DFT results

Formula & Method & Remark & Result \\
\hline
cubic ThN(100)/rhombohedral B$_6$As(10$\bar{1}$1) & r2SCAN+rVV10 with HSE06 band edges & this method failed a lab check: a barrier's change between two metals on one substrate & n-type SBH 1.91 eV; p-type SBH 1.48 eV \\
TiN(001) on a GaN(11$\bar{2}$0) substrate & r2SCAN+rVV10 & - & interfacial distance 2.18 Å \\
Fddd InOF(101) on P21/c As2Se3(010) & r2SCAN+rVV10 & - & ideal work of separation 0.41 J/m²; minimum distance across the interface d$_{min}$ 2.82 Å; interface dipole 0.82 eV \\
Pnma NiSi(011) on P6222 NbSi2(10-10) & r2SCAN+rVV10 & - & ideal work of separation 3.30 J/m²; minimum distance across the interface d$_{min}$ 2.29 Å; ΔΦ (NiSi relative to NbSi$_2$) 1.25 eV \\